| formula | case | method | remark | quadrupole coupling C_Q of ⁶⁷Zn [MHz] |
|---|---|---|---|---|
| InGaZnO4 in a low-density amorphous state at 5.53 g/cm³ | Zn atom (bonded to 4 O; 2.16 Å from the defect) at an O vacancy (charge 0; the missing O was bonded to 1 In, 1 Ga and 1 Zn; nearest metals Zn at 2.2 Å, In at 2.2 Å, Ga at 2.6 Å, Zn at 3.2 Å and Zn at 3.3 Å) | HSE06 on r²SCAN geometries | such values missed their lab check; a learned potential made the glass; it may ionize in a larger cell | -34.2 |